Computed values

Calculations on an N atom (bonded to 3 Si at 1.71 to 1.78 Å; 1.8 Å from the defect's centre; 0.6 Å into the amorphous Si3N4 from the interface) at a Si dangling bond (backed by three N) (charge 0; spin moment 1 μB; 2.3 Å into the amorphous Si3N4 from the interface) in a stack of SiO2 on Si3N4 (model 2) with PBEsol ΔSCF on HSE06 geometries (remark: atoms' shifts narrowly missed their lab check; one small model of the interface; the mean of any spin-split line) yield a N 1s binding energy shift with respect to the same atom without the defect of -0.08 eV.
With rev-vdW-DF2, we obtain for C2H5SH(ads) on clean Ru(0001) (molecular adsorbate, areal density 0.99 nm⁻²) (remark: the same calculation in r2SCAN+rVV10 missed its lab check; at best metastable, as a reacted form is lower in r2SCAN+rVV10) an electronic adsorption energy ΔE$_{ads}$, exothermic negative of -1.72 eV.
With transition-state theory on ωB97M-V//r²SCAN+rVV10, we obtain for the reaction GeH2(g) + Cl* → GeH2Cl* (insertion in a surface bond) at a surface Ge atom next to Ge on Cl/Si(001)-(2×1) (2.36 nm² surface cell) (remark: not checked against measurements; a barrierless path may exist) a log10 of the reaction rate per free site in s⁻¹ from the gas at 1 Torr and 400 °C of 3.3, a log10 of the reaction rate per free site in s⁻¹ from the gas at 1 Torr and 600 °C of 2.9, a log10 of the reaction rate per free site in s⁻¹ from the gas at 1 Torr and 800 °C of 2.7, a log10 of the reaction rate per free site in s⁻¹ from the gas at 1 Torr and 1000 °C of 2.6, a log10 of the rate constant in s⁻¹ from the adsorbed state at 400 °C of 11.5 and a log10 of the rate constant in s⁻¹ from the adsorbed state at 600 °C of 11.7.
With r²SCAN-D4//ωB97X-D3(BJ), we obtain for the gas-phase dissociation TiCl3(OSiMe3) → TiCl2(OSiMe3) + Cl (remark: not checked against measurements) a ΔE$_{diss}$(0 K) of 4.29 eV.
With scalar-relativistic CCSD(T), we obtain for an isolated neutral Mn–Ru atom pair (b = 0 trajectory on the lowest electronic state found, as a function of relative translational energy) (remark: not checked against measurements) a minimum approach distance at an energy of 1 eV of 1.753 Å, a minimum approach distance at an energy of 30 eV of 1.224 Å, a minimum approach distance at an energy of 100 eV of 1.003 Å, a minimum approach distance at an energy of 300 eV of 0.799 Å and a minimum approach distance at an energy of 3000 eV of 0.4174 Å.
With RPBE on r²SCAN geometries, we obtain for Cu-site Te at the energy barrier top for 1/6[11$\bar{2}$] shear on (111) in Cu (copper) [Fm$\bar{3}$m] (remark: not checked against measurements) a ΔE$_{seg}$ (site adjacent to the fault plane, nearest position, negative = segregation favored) of -0.182 eV.
Calculations on a freestanding 1.1-nm-thick (111)-oriented thin film of Rh (rhodium) [Fm$\bar{3}$m] (5-atomic-layer slab, ordered Cl adsorption on the top side at a coverage of 8 × 10¹⁴ atoms/cm², conduction along [1$\bar{2}$1] at 300 K) with PBEsol on rescaled r²SCAN geometries (remark: not checked against measurements; the adsorbed atoms are so close that they probably repel and overlap; for the clean film: functionals differ widely on its moments) yield a ballistic conductance relative to the clean film along the same crystal direction of 0.842.
With LAK on r²SCAN geometries, we obtain for an O atom (bonded to 1 Ga and 2 Zn; 3.35 Å from the defect) at interstitial H (charge -1; as a hydroxyl; nearest metals Zn at 2.3 Å, Zn at 2.4 Å, Ga at 2.4 Å, Zn at 2.7 Å and Zn at 2.9 Å) in a-In–Ga–Zn–O with cation ratio In:Ga:Zn = 1:3:6 (remark: such values missed their lab check; a learned potential made the glass; metals trap two of the electrons, and in HSE06 such forms are almost never as stable as charge +1) a NQCC C_Q for ¹⁷O of 4.50 MHz.
Calculations on SiCl$_{4}$ adsorbed at the bare (1$\bar{1}$02) face of α-Al$_{2}$O$_{3}$ (molecular adsorbate, areal density 0.82 nm⁻²) with HSE06-D3//r²SCAN+rVV10 (remark: not checked against measurements; a bond of the surface opens) yield an electronic adsorption energy ΔE$_{ads}$, exothermic negative of -2.24 eV.
Calculations on gaseous Ru(tfac)2 (tfac: trifluoroacetylacetonato) with ωB97M(2)//PBE0-D3(BJ) yield a ΔE$_{S}$–T (E$_{singlet}$ − E$_{triplet}$) of 45.0 kJ mol⁻¹.
Calculations on F$_{\mathrm{C}}$–V$_{\mathrm{Si}}$ in 4H-silicon carbide (4H polytype, charge -1, on the Si site with 4 C at 1.88 to 1.89 Å and the C site with 4 Si at 1.88 to 1.90 Å, atom: C with 3 Si at 1.77 to 1.79 Å, 2.0 Å from the defect) with PBEsol ΔSCF on r²SCAN geometries (remark: such values missed their lab check) yield a C 1s binding energy shift with respect to the corresponding site in the pristine bulk of -2.21 eV and a C 1s BE shift referenced to the mean over C sites in the pristine host of -2.24 eV.
With optB88-vdW//rev-vdW-DF2, we obtain for H$_{2}$* → 2 H* on CH-precovered Ir(111) (7.8 CH/nm²) (surface cell area 1.03 nm²) (remark: the same calculation in rev-vdW-DF2 missed its lab check on clean surfaces' barriers; a stray imaginary mode, so a lower structure may lie near; the saddle is mainly another motion than the bond's breaking; the clean surface's value is doubtful) a transition-state destabilisation relative to the clean surface, both energies referenced to the gas (positive = less stable) of 0.18 eV.